DFT results

clean W(100), one impact of a neutral 25 eV He atom, impacting along the normal, in-plane distances 0.55 Å from the uppermost W and 1.49 Å from an W 1.5 Å below the top, at 0 K; r2SCAN molecular dynamics (remark: one trajectory, not a mean); reflected He kinetic energy 23.83 eV; energy ratio E1/E0 of the scattered He projectile 95.3 %; angle of reflection θr of He relative to the normal 68 °; scattering angle θ of reflected helium (from the direction of incidence) 112 °